First-principles data

cubic intermetallic YZrMo4 (F-43m), neutral Y vacancy, 24-atom supercell
functional: r2SCAN+D3(BJ)-ATM
electronic density of states near the Fermi level (within about 0.4 eV): 1.007 states/eV per atom

orthorhombic rubidium vanadium oxide RbVO3 (010) (Pbcm), 5.7-Å-thick slab
functional: PET-OMAD-S (machine-learned potential)
surface energy γ: 0.22 J/m²

rhombohedral barium hafnium sulfide BaHfS3 (10-10) (R-3c), 8.1-Å-thick slab
functional: vdW-DF-C09
VBM depth below vacuum: 5.85 eV

rhombohedral bismuth scandium telluride BiScTe3 (R3m), two-dimensional (2D) nanosheet, 1 ML
functional: GW (G0W0@r2SCAN)
calculated VBM–CBM gap: 0.98 eV

monoclinic intermetallic WPt3Ni (110) (C2/c), 8.4-Å-thick slab
functional: BEEF-vdW
electronic density of states near the Fermi level (within about 0.2 eV): 0.994 states/eV per atom

orthorhombic ordered Sn0.125Ge0.125Si0.75 (Amm2), In replacing Ge, on 1 of 4 sublattice sites
functional: DFT-r2SCAN
calculated gap between the highest occupied and lowest unoccupied levels: 0.000 eV

monoclinic Ga2Zn3MgAu2Ca2 (C2)
functional: DFT-r2SCAN
density ρ: 7.005 g/cc
mean NN distance: 2.692 angstrom
lattice constant a: 5.822 angstrom
b: 11.78 angstrom
unit cell dimension c: 5.812 angstrom
angle between the a and c axes of the conventional cell: 97.20 degrees

rhombohedral NbCrCN (R3m)
functional: DFT-r2SCAN
frequency of the lowest Γ-point optical mode (negative values denote imaginary frequencies): 170.7 cm-1